DFT results

When NaTl3Br4 [#65] (+1% strain applied along the [010] axis) is calculated with hybrid DFT (HSE06), the computed energy gap is 2.77 eV. We ran HISS on LaYO2 [#166] and found that its volume per atom is 20.8 A^3/atom. We ran HISS on PtAl [#12] and found that its density of states within about 0.2 eV of the Fermi energy is 0.148 states/eV per atom. When Ba2CoSn [R3m] is calculated with PET-OMat-S (machine-learned potential) (remark: without LO-TO splitting), the top zone-centre optical mode is 172 cm^-1. When BaCaLa2Ir [#123] is calculated with DFT (PBEsol), the ρ_0λ within the basal plane is 26.05 10⁻¹⁶ Ω m², the product of resistivity and electron mean free path along the c direction is 19.52 10⁻¹⁶ Ω m², the polycrystalline Poisson's ratio ν (Hill average) is 0.296, the longitudinal wave velocity of the polycrystalline aggregate is 3.316 km s⁻¹, the shear sound speed (polycrystalline) is 1.786 km s⁻¹ and the elastic-constant Debye temperature T_D is 178.3 K. We ran hybrid DFT (HSE06) on CaTi2Ir2 [#139] (P = 2.5 GPa) and found that its computed energy gap is 0.00 eV. When HfTa2WO10 [#99] (+3.6% shear deformation between [110] and [001]) is calculated with DFT (PBEsol), the computed minimum direct energy gap is 1.978 eV. When Be4SeTe3 [P-4m2] (at 6 GPa) is calculated with PET-OMAD-S (machine-learned potential) (remark: without LO-TO splitting), the top zone-centre optical mode is 610 cm^-1. When Al3BN2P2 [Cm] is calculated with DFT (r2SCAN), the directionally averaged hole effective mass (harmonic mean) is 0.394 m_e. When CaTa2O6 [#12] is calculated with vdW-DF2 (remark: doubtful), the directionally averaged hole effective mass (harmonic mean) is 1.701 m_e. We ran DFT (PBEsol) on Sc2Ag3 [I4/mmm] (at 2.5 GPa) (remark: without LO-TO splitting) and found that its top zone-centre optical mode is 242 cm^-1. We ran WC on K2Pt3Se4 [#69] and found that its formation enthalpy is -0.63 eV atom⁻¹. When CaAs2O6 [#162] is calculated with GW (G0W0 from PBEsol), the computed energy gap is 6.22 eV. When Be2Si2P3Sb [#5] is calculated with PET-OMat-S (machine-learned potential), the wavenumber of the lowest-lying optical phonon at the Brillouin zone centre (negative if imaginary) is 134.0 cm^-1. When Au4SnSiS6 [#8] is calculated with SevenNet-0+D3(BJ) (machine-learned potential), the wavenumber of the lowest-lying optical phonon at the Brillouin zone centre (negative if imaginary) is 17.82 cm^-1. When SnWS4 [#160] is calculated with r2SCAN+rVV10, the formation enthalpy is -0.52 eV atom⁻¹. We ran DFT (r2SCAN) on CaZn3W4O16 [#3] (remark: without LO-TO splitting) and found that its top zone-centre optical mode is 908 cm^-1. When Ti2NiPd5 [I4/mmm] is calculated with PET-OMat-S (machine-learned potential), the bulk modulus B is 177 GPa. We ran DFT (r2SCAN) on SnGe3Si6 [Imm2] (-3% biaxial strain in the (100) plane) and found that its E_strained − E_unstrained is 23.63 meV per atom and its average in-plane stress (σ_xx + σ_yy)/2 (tensile > 0) is -5.540 GPa. When MgGeAs2O8 [#12] is calculated with hybrid DFT (HSE06), the computed energy gap is 4.07 eV. We ran optB88-vdW on WHfSi2 [#11] and found that its volume per atom is 15.8 A^3/atom. When W2V2Ge3Si5 [P4mm] is calculated with DFT (r2SCAN), the e-ph resistivity at 300 K (I ∥ ab) is 14.67 μΩ-cm, the c-axis resistivity due to electron-phonon scattering at 300 K is 33.55 μΩ-cm, the λ_e-ph is 0.202 and the electron mean free path at 300 K is 11.14 nm. When Pd5ZnP [#123] is calculated with hybrid DFT (HSE06), the wavenumber of the lowest-lying optical phonon at the Brillouin zone centre (negative if imaginary) is 76.30 cm^-1. We ran PBEsol+D3 on MgZn2O3 [I-4m2] and found that its volume per atom is 11.8 A^3/atom. When MnFe2Si [#225] (+2.4% shear deformation between [110] and [001]) is calculated with MACE-MPA-0 (machine-learned potential) (remark: without LO-TO splitting), the top zone-centre optical mode is 315 cm^-1. When CaPdAlSi2 [I-4m2] is calculated with hybrid DFT (HSE06), the elastic stiffness coefficient c33 is 214.8 GPa, the elastic stiffness coefficient c44 is 63.09 GPa, the polycrystalline Poisson's ratio ν (Hill average) is 0.269, the longitudinal wave velocity of the polycrystalline aggregate is 6.307 km s⁻¹, the shear sound speed (polycrystalline) is 3.546 km s⁻¹ and the elastic-constant Debye temperature T_D is 451.9 K. We ran DFT (LDA) on SnSTe [#216] and found that its density of states within about 0.4 eV of the Fermi energy is 0.350 states/eV per atom. We ran hybrid DFT (HSE06) on GeSi2 [#164] (+3% biaxial (0001) strain at constant perpendicular cell length) and found that its computed minimum direct energy gap is 1.298 eV. We ran hybrid DFT (HSE06) on MgHgSn2As2P2 [#5] and found that its computed energy gap is 0.90 eV. We ran DD-r2SCANH on zinc blende GaN [#216] (+3.6% shear deformation between [110] and [001]) and found that its computed energy gap is 3.19 eV. As measured, unstrained GaN (zincblende, F-43m) has a band gap of 3.3 eV (0 K). We ran DFT (r2SCAN) on Ba3SiSeS3O [#160] and found that its static k value is 12.9. We ran optB86b-vdW on La2Al3Ge [P-6m2] and found that its computed energy gap is 0.00 eV.